First-principles data

## trigonal ordered In₀.₅Ga₀.₅P (#156), -0.75% [11̄00] uniaxial strain
DFT-r2SCAN results
lattice parameter a: 3.981 Å
lattice constant c: 6.627 Å
theoretical density: 4.478 g/cm^3
average nearest-neighbour interatomic distance: 2.409 Å
distance from gallium to the closest atom in its first coordination shell: 2.361 Å
largest Ga–ligand distance in the first coordination shell: 2.425 Å

## monoclinic BeCdHgTe₃ (#8)
DFT-HSE06 results
calculated electronic band gap: 1.48 eV

## orthorhombic Nb₂Co₅Ni (#65)
DFT-PBEsol results
formation energy referenced to the I4/mmm phases of NbCo₃ and NbNi₃: 16.19 meV/atom
isotropic Poisson ratio (VRH): 0.309
longitudinal acoustic velocity (polycrystalline average): 6.236 km s⁻¹
transverse elastic wave velocity in the polycrystal: 3.281 km s⁻¹
Debye temperature derived from elastic moduli: 480.0 K

## tetragonal ZrTiPd (#129), under biaxial strain of -0.8% in the (001) plane
EAM (force field) results
remark: doubtful: it relaxed to a cell whose proportions differ from the given one's by over 8%
lowest zone-center optical phonon frequency (negative if imaginary): 87.19 cm^-1

## tetragonal BaSrAg₂Te₂F₂ (#99)
DFT-HSE06 results
calculated direct band gap: 2.308 eV

## rhombohedral CaSnSe₂ (#166), constrained to the SrSnSe₂ lattice
GW (G0W0@r2SCAN) results
calculated electronic band gap: 1.73 eV

## trigonal BaMgAu₂Ga₂ (#164)
DFT-r2SCAN results
remark: doubtful
phonon-limited electrical resistivity ρc at 300 K: 604.7 μΩ·cm

## tetrataenite (NiFe), under biaxial strain of +1% in the (110) plane
DFT-r2SCAN results
density of states N(E) averaged over approximately EF ± 0.2 eV: 0.622 states/eV per atom
mean Fermi velocity ⟨vF⟩: 4.972 10⁵ m/s
spin polarization ratio near the Fermi energy: -52.22 %
largest local spin magnetic moment μ_spin: 2.964 Bohr magnetons
expt.: unstrained Fe0.5Ni0.5 (alloy, Fm-3m): ordered moment = 2.54 μB (single crystal, for Fe, 300 K, disordered, neutron scattering)